## PdTl2F6 (Fm-3m)
optPBE-vdW results
remark: doubtful: it includes the strain energy of another functional's geometry
energy of formation: -1.8 eV per atom

## Pb₅MgTeSe₃S₂ (I4mm)
PBEsol results
energy of formation: -0.6 eV per atom

## MgAg₂SnSe₄ (I4̄2m)
PBEsol results
energy of formation: -0.4 eV per atom

## Pd2Te2SeS (P3m1)
r2SCAN+D3(BJ) results
energy of formation: -0.3 eV per atom

## CdMn2Br6 (C2/m)
TM results
remark: doubtful: it includes the strain energy of another functional's geometry
energy of formation: -1.0 eV per atom

## Mg2Zn5Hg3S6Se4 (C2)
PBEsol results
energy of formation: -0.7 eV per atom

## Ba₂GeP₂ (P2₁/c)
r²SCAN results
energy of formation: -1.0 eV per atom

## ScNiGa₂ (Cmcm)
SevenNet-l3i5 (machine-learned potential) results
energy of formation: -0.6 eV per atom

## TaVMo₂S₆Se₂ (Pm)
rev-vdW-DF2 results
energy of formation: -1.0 eV per atom

## Zr₃NbRu (R3m)
MS-PBEl results
remark: doubtful: it includes the strain energy of another functional's geometry
energy of formation: -0.2 eV per atom

## Nb₃WSe₈ (Cm), 2D sheet, 1-layer
OFR2 results
remark: doubtful: it includes the strain energy of another functional's geometry
energy of formation: -0.8 eV per atom

## Ni₅Si₂ (Cccm)
PET-OMat-S (machine-learned potential) results
energy of formation: -0.4 eV per atom
expt.: Ni5Si2 (P321): formation enthalpy -72 kcal/mol (298 K)